Compound	Case	Theory	Remark	Result
the reaction AlCl2I* → AlClI* + Cl* on Al/Rh-terminated RhAl(110)	-	r2SCAN+rVV10//rev-vdW-DF2	this method puts whole depositions too far uphill; a pose with a barely broken bond is lower	reaction energy relative to isolated adsorbed species, without coadsorbate interactions -0.01 eV
the reaction cyclo[CH(SiCl)CHCHCHCH]* → cyclo[CH(Si)CHCHCHCH]* + Cl* on Co/Si-terminated CoSi2(110)	-	optB88-vdW//rev-vdW-DF2	not checked against measurements	reaction energy relative to isolated adsorbed species, without coadsorbate interactions 0.21 eV
dissociation of adsorbed CH₃C(CH₃)NCCHN into adsorbed CH₃C(CH₂)NCCHN and H on the Co/Si-terminated CoSi(100) surface	-	optB88-vdW//rev-vdW-DF2	not checked against measurements	reaction energy relative to isolated adsorbed species, without coadsorbate interactions 0.13 eV
*BCl₂ → *BCl + *Cl over W(110)	-	optB88-vdW//rev-vdW-DF2	not checked against measurements	reaction energy relative to isolated adsorbed species, without coadsorbate interactions -1.20 eV
the reaction IrO(Cp)* → Ir(Cp)* + O* on Ir(111)	-	RPBE//rev-vdW-DF2	this method puts whole depositions too far uphill	reaction energy relative to isolated adsorbed species, without coadsorbate interactions -0.63 eV
elementary step CHCCHCHCHC* + * → CCHCHCHC* + CH* on Cu(111)	-	optB88-vdW//rev-vdW-DF2	not checked against measurements	reaction energy relative to isolated adsorbed species, without coadsorbate interactions 1.25 eV
adsorbed AlH(CH₃)₂I + adsorbed Cu → adsorbed Al(CH₃)₂I + adsorbed CuH on Al-terminated θ-CuAl₂(001)	-	rev-vdW-DF2	this method puts whole depositions too far uphill; the surface itself rearranges	reaction energy relative to isolated adsorbed species, without coadsorbate interactions -0.07 eV
pristine Ru(0001)	reaction HfCp(NMe2)3 → C11H22HfN3* + H* (by C-H scission; HfCp(NMe2)3 = (cyclopentadienyl)tris(dimethylamido)hafnium) at a full inhibitor layer of (dimethylamino)trimethylsilane (bound by SiMe3(NMe2) → SiC5H14N* + ½ H2; 1.9 per nm²), simulation cell cross-section 1.57 nm²	optB88-vdW//r2SCAN+rVV10	not checked against measurements; the inhibitors move aside, over an unknown barrier	reaction energy from the separated reactants to the adsorbed products -0.71 eV
CCCC* + C2* formation from open-chain C6* on Mo₃Si(110) with Si termination	chain-C6: a chain of bare carbon atoms	rev-vdW-DF2	not checked against measurements	reaction energy relative to isolated adsorbed species, without coadsorbate interactions 0.09 eV
the reaction HCl* → Cl* + H* on Al-terminated Al3Ta(110)	-	optB88-vdW//rev-vdW-DF2	not checked against measurements	reaction energy relative to isolated adsorbed species, without coadsorbate interactions -1.34 eV
reaction Rh(acac)(cod)* + O* → Rh(CH3C(O)CHC(CH2)O)(cod)* + OH* on Rh(111)	acac: acetylacetonate, cod: 1,5-cyclooctadiene	rev-vdW-DF2	this method puts whole depositions too far uphill	reaction energy relative to isolated adsorbed species, without coadsorbate interactions -0.01 eV
Si₃H₈(a) + F(a) → SiH₃SiH₂SiH₂(a) + HF(a) on C54 TiSi₂(111) (Si-terminated)	-	optB88-vdW//rev-vdW-DF2	not checked against measurements	reaction energy relative to isolated adsorbed species, without coadsorbate interactions 0.90 eV
SiI₃OCH(CH₂N(CH₃)₂)(CH₃)* → SiI₂OCH(CH₂N(CH₃)₂)(CH₃)* + I* on the Ni/Si-terminated NiSi(111) surface	-	r2SCAN+rVV10//rev-vdW-DF2	not checked against measurements	reaction energy relative to isolated adsorbed species, without coadsorbate interactions -1.70 eV
*CH₃C(CH₂)CH₃ → *CH₃C(CH₂)CH₂ + *H over Mo(321)	-	optB88-vdW//rev-vdW-DF2	not checked against measurements	reaction energy relative to isolated adsorbed species, without coadsorbate interactions -0.86 eV
OSG network (SiCOH) of composition Si₃₂C₁₆O₄₈H₃₂ whose bridging units are 25% CH₂	reaction Si-O + H2O → Si-OH + H-O of one molecule with one Si-O bond, one bond selected for low ETS, r = 1.63 Å, CN(attacked Si) = 4 O, CN(leaving O) = 2 Si, θ(Si–O–Si) = 134°	r2SCAN+rVV10	this method missed its lab check on reaction energies; the glass is a bond-switching model	energy change on reaction, starting from the free gas and the gas-free glass (negative when favoured) 0.02 eV
dissociation of adsorbed AlHCl into adsorbed AlH and Cl on the Al/Ir-terminated IrAl(110) surface	-	RPBE//rev-vdW-DF2	this method puts whole depositions too far uphill; a bond is so stretched that an adsorbate may be little more than its pieces	reaction energy relative to isolated adsorbed species, without coadsorbate interactions 1.25 eV